DFT results

orthorhombic TiSi(210)/orthorhombic Si$_{2}$CN$_{4}$(100) by r2SCAN+rVV10 (remark: this method failed a lab check: work of separation) → work of separation W$_{sep}$ 1.37 J/m²